Ba3Sc(CO3)F7 (Cmcm), holes by HSE06 + spin-orbit coupling (remark: The holes are so heavy that they may hop rather than move in bands, which the calculation assumes) -> 900 K Seebeck coefficient when doped to 1e+18 carriers per cubic centimeter 846 uV/K, 900 K Seebeck coefficient when doped to 1e+19 carriers per cubic centimeter 648 uV/K, 900 K Seebeck coefficient when doped to 1e+20 carriers per cubic centimeter 450 uV/K, 900 K Seebeck coefficient when doped to 1e+21 carriers per cubic centimeter 255 uV/K
GaScO$_3$ (P6$_3$cm) by r2SCAN -> powder SHG coefficient 0.65 pm/V, largest nonlinear optical coefficient d with fundamental and second harmonic polarised in the same direction 1.19 pm/V, Miller's delta 0.021 pm/V
Mg$_2$Ag$_2$TeO$_6$ (C2/m), electron carriers by r2SCAN + spin-orbit coupling -> 300 K Seebeck coefficient when doped to 1e+18 carriers per cubic centimeter -414 uV/K, 300 K Seebeck coefficient when doped to 1e+19 carriers per cubic centimeter -222 uV/K, 300 K Seebeck coefficient when doped to 1e+20 carriers per cubic centimeter -74 uV/K
KCu2H3S2O10 (C2/m) by r2SCAN -> heat of formation -1.35 eV per atom
V$_2$Ba$_3$O$_8$ (R$\bar{3}$m), holes in the valence band by r2SCAN + spin-orbit coupling -> maximum PF/τ at room temperature 13 ×10¹⁰ W/(m K² s), maximum PF/τ at 600 K 19 ×10¹⁰ W/(m K² s), maximum PF/τ at 900 K 19 ×10¹⁰ W/(m K² s)
Zn2SnO4 (P4122) by r2SCAN -> O rms displacement ⟨u²⟩^(1/2) per Cartesian component at 0 K 5.3 pm, O rms displacement ⟨u²⟩^(1/2) per Cartesian component at room temperature 7.4 pm, Zn rms displacement ⟨u²⟩^(1/2) per Cartesian component at 0 K 4.1 pm, Zn rms displacement ⟨u²⟩^(1/2) per Cartesian component at room temperature 7.7 pm, Sn rms displacement ⟨u²⟩^(1/2) per Cartesian component at 0 K 3.1 pm, Sn rms displacement ⟨u²⟩^(1/2) per Cartesian component at room temperature 6.2 pm
Ga₂TeSeS (Cc, No. 9) by r2SCAN and r2SCAN+rVV10 -> highest polar LO phonon frequency 405 cm⁻¹
Fe3(BO3)F3 (P63/m) by r2SCAN+U -> square root of the c-axis mean-square displacement (MSD) of F at 298 K 0.095 Å, √⟨u_⊥c²⟩ of F at 298 K 0.109 Å